First-principles data

When the (010) HfGeO4 surface in Cmmm, #65 (10.0 Å film) is calculated with HSE06@PBE, the electron affinity is 5.7 eV.
We ran WC on a sheet of MoSTe in R3m (1 layer) (remark: doubtful) and found that its electron affinity is 3.4 eV.
We ran PBE+D3 on S substituting for N (3-fold site) in MgSiN2 in P3m1 (1 in 18) (remark: doubtful: it includes the strain energy of another functional's geometry) and found that its substitution energy is 2.0 eV.
We ran SevenNet-l3i5+D3(BJ) (machine-learned potential) on V_Sc^0 in YScInN3 in Pmmm, #47 (24-atom cell, from the pure elements) and found that its formation energy is 7.7 eV.